DFT results

Sc₆Ga₂N (space group Fm-3m, no. 225) was studied in DFT (r2SCAN), where its Sc atomic magnetic moment μ(Sc) equals 0.08 μB.
Y₁₂Ni₅Ga (space group Immm, no. 71) was studied in DFT (r2SCAN), where its B0 equals 59 GPa.
YbMgPd (space group Pnma, no. 62) was studied in DFT (r2SCAN), where its magnesium electric field gradient (Vzz) equals -0.48 ×10²¹ V/m², its η of the EFG at Mg equals 0.01, its abs(CQ) for Mg equals 2.30 MHz, its maximum magnesium nuclear quadrupole resonance (NQR) frequency equals 0.688 MHz, its palladium electric field gradient (Vzz) equals -4.94 ×10²¹ V/m² and its η of the EFG at Pd equals 0.59.
Rb2Mg(SO4)2·6H2O (space group P21/c) was studied in DFT (r2SCAN), where its 4p-projected electron count per Rb site in the occupied bands equals 6.0, its rubidium 4p band centre (filled states only, valence band top at zero) equals -8.20 eV, its 1s-projected electron count per H site in the occupied bands equals 0.4, its hydrogen 1s band centre (filled states only, valence band top at zero) equals -6.76 eV, its 3p-projected electron count per S site in the occupied bands equals 1.2 and its sulfur 3p band centre (filled states only, valence band top at zero) equals -5.51 eV.
Cs₄CaCl₆ (space group R-3c, no. 167) was studied in r2SCAN+rVV10, where its mean Cs Bader volume equals 38.1 Å³, its mean Ca Bader volume equals 13.0 Å³ and its mean Cl Bader volume equals 35.5 Å³.
FeNiAl₂ (space group P4/mmm, no. 123) was studied in DFT (r2SCAN), where its absorption cross section per unit volume of a small sphere in water from 400 to 700 nm equals 20 μm²/μm³ and its absorption cross section per unit volume of a small sphere in water from 700 to 1350 nm equals 4.7 μm²/μm³.
InSbS₃ (space group Pnma, no. 62) was studied in hybrid DFT (HSE06), where its calculated E_gap equals 2.13 eV.
Within DFT (r2SCAN), Pd₅Sn₂ (space group Cccm, no. 66) is found to have a (ρλ)_max (worst transport axis) of 21.5 ×10⁻¹⁶ Ω m².